Calculated properties

SevenNet-0 (machine-learned potential) run on Al2O3 (Pbcn) finished: formation energy = -3.0 eV/atom; vs lab value: Al2O3 (phase not stated): formation enthalpy = -1678.2 kJ/mol, or -3.4787 eV/atom (298 K)
r2SCAN+rVV10 run on CdCl2-type CoCl2 (R-3m), nanosheet, 2 layers finished: ionization energy = 6.9 eV
GGA-PBEsol run on OsSe2 (010) surface (Pnnm), 8.9 Å film finished: surface energy = 1.4 J/m2
PBE0 run on zinc-blende CdTe (F-43m) finished: theoretical widest gap near the Fermi level = 2.353 eV, theoretical gap between filled and empty levels = 2.353 eV; vs lab value: band gap = 1.47 eV (zinc blende, 298 K)
GGA-PBE run on ordered GaSe0.5S0.5, neutral vacancy on the S sublattice (V(S)) in a sheet, 32-atom cell finished: ionization energy = 5.6 eV
PET-OMat-S (machine-learned potential) run on HfZr2N3 (P-3m1) finished: formation energy = -1.8 eV/atom
GGA-PBE run on ZrMoN2 (11-20) surface (P-6m2), 7.5 Å film finished: work function = 3.7 eV
SevenNet-0 (machine-learned potential) run on ZnIn2Se4 (I-4), neutral Se interstitial, 35-atom cell, from the pure elements finished: formation energy = 1.0 eV
GGA-PBE run on HfTi2NbN4 (P3m1), Zr on the Ti site (Zr(Ti)) (site 1 of 2), 1 in 8 finished: substitution energy = 0.0 eV
DFT-LDA run on IrCoCdSi (110) surface (P4mm), 6.0 Å film (remark: doubtful) finished: surface energy = 2.2 J/m2
rev-vdW-DF2 run on ordered W0.5Mo0.5N (P3m1), neutral vacancy on the Mo sublattice (V(Mo)), 36-atom cell finished: density of states within about 0.4 eV of the Fermi level = 0.537 states/eV per atom
GGA-PBE run on Ga2Al2NP3 (Pm), S substituting for P (site 1 of 3), 8.33% S finished: lattice constant a = 6.415 Å, lattice constant b = 3.753 Å, lattice constant c = 6.441 Å, mean distance from the doped site to its 4 nearest neighbours = 2.410 Å, change in volume per atom = 0.039 %
GGA-PBE run on BaSrTa2O6 (P4/mmm), N substituting for O (site 1 of 3), 4.17% N finished: lattice constant a = 4.091 Å, lattice constant c = 8.214 Å, mean distance from the doped site to its 2 nearest neighbours = 2.012 Å, change in volume per atom = 0.014 %
HSE run on cubic SrCl2 finished: theoretical widest gap near the Fermi level = 6.770 eV, theoretical gap between filled and empty levels = 6.770 eV; vs lab value: band gap = 7.5 eV
GGA-PBE run on NiAgAl2 (C2/m) finished: formation energy = -0.2 eV/atom
GGA-PBEsol run on Al4As3Bi (P3m1), neutral As vacancy (site 1 of 3), 32-atom cell, from the pure elements finished: formation energy = 3.4 eV